DFT results

With a search for hops corrected in HSE06 (with a learned potential, which alone relaxed some or all structures), we obtain for Cs3ErAs2 in #72 (ion: Cs, by: vacancy, directions: 1) a migration barrier for Cs by vacancies along the easiest path, by HSE06 of 0.09 eV.